First-principles data

According to r²SCAN+rVV10, the etch step ClF3(g) → ClF (near the surface, with no covalent bond to it) + 2 F (together on the site's own Si), with the surface's Si-Si (the named bond) parted (the first reaction of ClF3 near the Si-Si back bond of (*Si)3SiF) on Si(111) whose top-layer Si atoms each carry one F (1.15 nm² cell) (remark: not checked against measurements) has an adsorption energy before reaction (negative if bound) of -0.31 eV and a reaction energy (from the separated reactants to the product) of -4.15 eV. At the ωB97M-V//r²SCAN+rVV10 level, the reaction O-H* + B(OEt)3 → O-B(OEt)2* + EtOH (first ligand exchange) on α-cristobalite SiO2(101) terminated by 4.9 non-geminal single silanol groups per nm² (1.63 nm² cell) (remark: not checked against measurements) shows an adsorption energy before reaction (negative if bound) of -1.10 eV, a reaction energy (from the separated reactants to the separated products) of -0.37 eV, a reaction energy (from the separated reactants to the separated products, at the best site found) of -0.53 eV, a reaction energy (from the separated reactants to the adsorbed products, before desorption) of -1.00 eV and a desorption energy of the gaseous product of 0.63 eV.